Calculated properties

Nb4VO12 (space group P1)
functional: r2SCAN+U
formation enthalpy: -2.85 eV/atom

CuAlTeSe (space group Cc)
functional: r2SCAN+rVV10
magnetization M: 0.00 μB/atom

AgZn2AlTe4 (space group I-42m), (102) surface
functional: r2SCAN+rVV10
ionization energy: 5.44 eV

Ca2Pt12Si7 (space group No. 147), (02-21) face
functional: DFT (r2SCAN)
surface energy per unit area: 1.27 J m-2

Ruddlesden-Popper Ba3Zr2S7 (space group No. 139)
functional: DFT (r2SCAN)
calculated density: 4.20 g/cc
ΔE vs. competing phases: 7 meV/atom
E_coh per atom: 5.37 eV/atom

NaCl-type mercury polonide
functional: DFT (r2SCAN)
relative energy of the zinc-blende phase: -93 meV/atom

Nb2FeAl3 (space group No. 194)
functional: DFT (r2SCAN)
compression modulus: 158 GPa

Zn2V4O9 (space group No. 2)
functional: r2SCAN+U
compression modulus: 203 GPa